Calculated properties

TASK on r²SCAN geometries run on AlAs (F-43m) with Zn replacing 1.56% of the Al atoms (3.4×10²⁰ cm⁻³), neutral dopants in a periodic supercell, undoped r2SCAN lattice parameters, without SOC (remark: the same calculation in HSE06 missed its lab check) finished: calculated change in the band gap (undoped host with as many holes in jellium) = 0.014 eV, optical effective mass (undoped host with as many holes in jellium) = 0.540 m_e, unscreened plasma energy (undoped host with as many holes in jellium) = 0.934 eV